PBEsol gives the Al cluster of 2 atoms on β-Si3N4(10-10) carrying 4.5 NH2/nm² and 4.5 NH/nm² (adsorption only, no surface reaction) (remark: the same calculation in r2SCAN+rVV10 missed its lab check; may include a change of the surface itself; an atom lies within the surface) an energy change on going from the flat-lying to the heaped or upright form of 0.15 eV.
PBEsol predicts that W_2 supported on adsorbate-free hexagonal-phase La2O3(0001) (adsorption only, no surface reaction) (remark: the same calculation in r2SCAN+rVV10 missed its lab check) has an energy change on going from the flat-lying to the heaped or upright form of 2.14 eV.
rev-vdW-DF2 gives the Sb_2 cluster supported on bare rutile TiO2(110) (adsorption only, no surface reaction) (remark: the same calculation in r2SCAN+rVV10 missed its lab check; depends on the slab's thickness) an energy change on going from the flat-lying to the heaped or upright form of 0.52 eV.
PBEsol gives a cluster of 4 Pt atoms on the bare TiC(100) surface (adsorption only, no surface reaction) (remark: the same calculation in r2SCAN+rVV10 missed its lab check) an energy change on going from the flat-lying to the heaped or upright form of 0.23 eV.
r2SCAN+rVV10 gives a cluster of 5 Au atoms on the bare RuO2(110) surface (adsorption only, no surface reaction) (remark: this method missed its lab check; the slab's magnetism may be an artefact) an energy change on going from the flat-lying to the heaped or upright form of 0.11 eV.
RPBE gives a 4-atom Re cluster on bare CoSi2(111), ending in a Si-Co-Si trilayer (unreacted with the surface) (remark: the same calculation in r2SCAN+rVV10 missed its lab check; a much lower form counts as reacted only by a slightly stretched bond; rests on an intact structure that is metastable against reacting with the surface; the flat form isn't level) an energy change on going from the flat-lying to the heaped or upright form of -0.41 eV.
r2SCAN+rVV10 predicts that Mg_5 on Si(111):CH3, one CH3 per outermost Si atom (adsorption only, no surface reaction) (remark: this method missed its lab check; a larger cell may hold a lower, longer shape; the flat form may be barely stable, or a saddle) has an energy change on going from the flat-lying to the heaped or upright form of -0.60 eV.